First-principles data

HISS run on 4H-carborundum, vanadium at the Si position next to a C vacancy, on the hexagonal C and hexagonal Si sites, net moment 1 μB at charge 0 and 0 μB at charge -1 (remark: the spin is unsure; such values missed their lab check) finished: relaxation energy in charge state 0, from the equilibrium geometry of charge state -1 = 0.57 eV, Huang-Rhys parameter for charge state 0, from the relaxed geometry of charge state -1 = 13, effective mode energy in charge state 0, one-dimensional 0/-1 configuration coordinate = 38 meV, relaxation energy in charge state -1, from the equilibrium geometry of charge state 0 = 0.60 eV, Huang-Rhys parameter for charge state -1, from the relaxed geometry of charge state 0 = 13, effective mode energy in charge state -1, one-dimensional 0/-1 configuration coordinate = 41 meV
scalar-relativistic r2SCAN run on Hf–Tl pair (neutral atoms, isolated), lowest-energy electronic state found finished: relative energy E_rel of the second-lowest vs. the lowest electronic configuration found at 0.45 Å = 0.01 eV, relative energy E_rel of the second-lowest vs. the lowest electronic configuration found at 0.6 Å = 0.82 eV, relative energy E_rel of the second-lowest vs. the lowest electronic configuration found at 0.7 Å = 0.25 eV, relative energy E_rel of the second-lowest vs. the lowest electronic configuration found at 0.8 Å = 0.43 eV, relative energy E_rel of the second-lowest vs. the lowest electronic configuration found at 0.9 Å = 0.29 eV, relative energy E_rel of the second-lowest vs. the lowest electronic configuration found at 1 Å = 0.04 eV